Calculated properties

Q: What does r2SCAN+U+rVV10 give for RbGdW2O8(010) in C2/c, No. 15?
A: The ionization potential (semilocal DFT) is 4.82 eV and the semi-local DFT electron affinity (EA) is 0.69 eV.

Task: estimate the r2SCAN+rVV10 result for the (110) surface of GaAlSb2 in I-42d.
Answer: ionization potential (semilocal DFT) 4.85 eV and semi-local DFT electron affinity (EA) 3.75 eV